Computed values

| Compound | Case | Functional | Remark | log10 uptake rate on W(110) minus log10 uptake rate on Si3N4 at 150 °C | log10 uptake rate on W(110) minus log10 uptake rate on Si3N4 at 250 °C | log10 uptake rate on W(110) minus log10 uptake rate on Si3N4 at 350 °C |
|---|---|---|---|---|---|---|
| bare W(110) versus amorphous Si3N4 with 4.3 NH2 and 4.3 NH per nm² | initial uptake of tetrakis(dimethylamido)hafnium after the inhibitor (dimethylamino)trimethylsilane (100 Pa; a full layer wherever it stays), precursor at 10 Pa | transition-state theory on optB88-vdW//r2SCAN+rVV10 (no better than guessing on published processes) | r2SCAN+rVV10 missed its lab check on sticking probabilities; first steps on ideal surfaces, not a film's selectivity; one patch of a glass that a learned potential made; the slab has a lower form; this approach missed its lab check on selectivity; uptake on W(110) may be too high | -10.7 | -9.0 | -7.6 |